compound  system  theory  remark  infrared intensity (per cell, field normal to the surface) [km/mol]
amorphous SiO2 surface carrying 4.1 × 10¹⁴ OH/cm²  band of the bend of OH bonded to Si (mixed with the motion of the slab's own bonds; Si-O stretch of OH bonded to Si; the 2nd highest in wavenumber of 3 such; one mode per cell) at the reacting site before the step O-H* + SiMe3(NEt2) → O-SiMe2(NEt2)* + CH4, cell covering 1.5 square nanometres  rev-vdW-DF2  not checked against measurements; one small patch, and a learned potential made the glass; less sure, as it couples to atoms that were held  62